At the r²SCAN+U level, BeCrP2O7 (P21) shows an average volume per atom of 11.8 Å³/atom.
At the DFT (r2SCAN) level, ThScRu4 (F-43m) shows a shear elastic modulus of 27 GPa and a Young's modulus of elasticity of 77 GPa.
At the r²SCAN+U level, Cu2NiO4 (C2/c) shows an E_form of -0.68 eV per atom.
According to r²SCAN+U, CsCuO (P21/c) has an E_form of -1.11 eV per atom.
According to DFT (r2SCAN), gamma-lithium metaborate (temperature: 300) has a r2SCAN Boltzmann-transport lattice thermal conductivity κl along the best-conducting direction at room temperature of 37.79 W m-1 K-1, an isotope-pure κph at room temperature, averaged over directions (BTE, r2SCAN) of 36.92 W m-1 K-1, a τ_4ph⁻¹/τ_tot⁻¹ for heat-carrying modes (r2SCAN-BTE, T = 300 K) of 3.7 %, a phonon mean-free-path at a normalised accumulated thermal conductivity of 0.5 at room temperature (Peierls–Boltzmann equation, r²SCAN) of 71.7 nm, a κ_lat along the a axis at room temperature from the phonon Boltzmann equation in r2SCAN of 34.66 W m-1 K-1 and a b-axis lattice thermal conductivity at room temperature from the Boltzmann transport equation with r2SCAN of 34.66 W m-1 K-1.
At the DFT (r2SCAN) level, the (110) facet of Ru2HfGa (Fm-3m) shows a surface energy per unit area of 2.12 J m⁻².
According to DFT (r2SCAN), Mg2Si5O12 (P2/c) has an E_form of -3.00 eV per atom.
At the r²SCAN+U level, MgInMoF6 (Imma) shows a maximum local magnetic moment of 1.75 μB, a saturation magnetisation μ_0M_s of 0.00 T and a ferromagnetic stabilization energy relative to the lowest competing magnetic order of -1 meV per magnetic atom.
According to AMSET without the carriers' screening of phonons (r²SCAN's bands fitted to HSE06's, with spin-orbit coupling), Si2Te3 (silicon telluride) (P1) (temperature: 900, bands: hse06, carriers: electrons, doping: 19) has a μn at 900 K from AMSET of 2 cm² V⁻¹ s⁻¹, an AMSET electron mobility along the second-best axis at 900 K of 2 cm² V⁻¹ s⁻¹, a relative contribution of polar optical phonons to electron scattering in the pure crystal at 900 K of 86 %, a 1/τ_POP (electrons, pure crystal, 900 K) of 180.3 per ps, a μn from AMSET at 900 K and 10¹⁹ electrons/cm³ of 2 cm² V⁻¹ s⁻¹ and an n-type electrical conductivity from AMSET at a carrier density of 10¹⁹ cm⁻³ and T = 900 K of 2 S/cm.
At the r²SCAN+rVV10 level, BiSb3O6 (P21) shows a density of 6.73 g/cm3, an energy relative to competing phases of 17 meV atom⁻¹ and a cohesive energy of the solid of 4.23 eV per atom.
At the DFT (PBEsol) level, V2Mo2Fe2Si5 (Ibam) (remark: the magnetic order is undecided) shows a magnetization M of 0.00 μB per atom.
According to r²SCAN+U, the (121) facet of Mn3Ta2O8 (I41/a) has a VBM depth below vacuum of 5.05 eV.
According to Meep, on r²SCAN with the gap of HSE06, GaHfNbO6 (Pc) has a WGP extinction ratio at 193 nm of 34.2 dB and a wire-grid transmittance T at λ = 193 nm of 23 %.
At the r²SCAN+rVV10 level, the (01-12) facet of TlHg3Cd3GeAs3Se12 (R3) shows a surface energy per unit area of 0.50 J m⁻².
At the Boltzmann equation in r²SCAN level, Lu2O2(O2) (C2/m) shows a relative coherence contribution to the lattice thermal conductivity at room temperature (BTE, r2SCAN) of 0.75 %, a κL,max/κL,min at room temperature (r2SCAN, BTE) of 1.25, a smallest principal value of the lattice thermal conductivity tensor at room temperature from the Boltzmann transport equation with r²SCAN of 18.12 W m-1 K-1, an average phonon linewidth-to-frequency ratio at room temperature from the Boltzmann transport equation with r2SCAN of 1.12 % and a directionally averaged lattice contribution to the thermal conductivity at room temperature (DFT, r2SCAN) of 20.8 W m-1 K-1.
At the DFT (r2SCAN) level, NiCu4Zn4 (I4/mmm) (spin-orbit: if heavy) shows a r2SCAN electron-phonon resistivity at room temperature in the lowest-resistivity direction, including any SOC correction of 4.57 μΩ·cm, a r2SCAN electrical resistivity anisotropy ratio (max/min, including any SOC correction) of 1.14, a phonon-limited electrical resistivity at 77 K from the Ziman formula of 0.85 μΩ·cm, a r2SCAN phonon-limited temperature coefficient of resistivity α at room temperature with any correction for spin-orbit coupling of 0.356 % per K, a Drude relaxation time at room temperature (r2SCAN, with any spin-orbit correction) of 14.7 fs and an ωp (r2SCAN + SOC correction, if any) of 8.18 eV.
According to r²SCAN+rVV10, CdZnSi2As4 (I-4) has a density of 4.94 g/cm3, an energy relative to competing phases of 11 meV atom⁻¹ and a cohesive energy of the solid of 3.33 eV per atom.
According to r²SCAN+rVV10, RhPdIn2 (P4/mmm) has an average volume per atom of 16.7 Å³/atom.
At the r²SCAN+rVV10 level, In4AsP3 (Pmn21) shows a magnetization M of 0.00 μB per atom.
At the r²SCAN+rVV10 level, YB (R-3m) shows an average volume per atom of 16.8 Å³/atom.
According to DFT (r2SCAN), Bi2Ti2O7 (P21) has a magnetization M of 0.00 μB per atom.
At the hybrid DFT (HSE06) level, Ca2OBr2 (P21/m) shows a computed direct band gap of 5.32 eV.
At the DFT (r2SCAN) level, FeCoBeAl (P4mm) shows a density of 5.91 g/cm3, a cohesive energy of the solid of 4.44 eV per atom and a density of states at the Fermi energy of 0.379 per eV per atom.
According to DFT (r2SCAN), the (0001) surface of Sc4TiGe2Nb2N10 (P-3m1) has a workfunction of 4.89 eV.